According to HSE06, trigonal TiMn2O6 (space group No. 162) has a computed direct gap E_g^dir of 3.00 eV. At the r2SCAN level, Ca3PdAg2 (space group P4/mmm) shows an elastic tensor component C11 of 75.2 GPa, an elastic tensor component C12 of 30.9 GPa, an elastic tensor component C13 of 33.6 GPa, an elastic tensor component C33 of 67.2 GPa, an elastic tensor component C44 of 22.5 GPa and an elastic tensor component C66 of 21.8 GPa. At the r2SCAN+rVV10 level, monoclinic C6H3Li2N3O7 (space group No. 4) shows an electron effective mass at 23° from the a axis of 2.2 m0 and an effective mass of electrons at an angle of 11° to [101] of 4.8 m0. At the r2SCAN level, monoclinic Mg3Rb2F8 (space group No. 12) shows a mean Bader basin volume V_Bader of Rb of 26.1 Å^3, a mean Bader basin volume V_Bader of Mg of 4.6 Å^3 and a mean Bader basin volume V_Bader of F of 16.3 Å^3.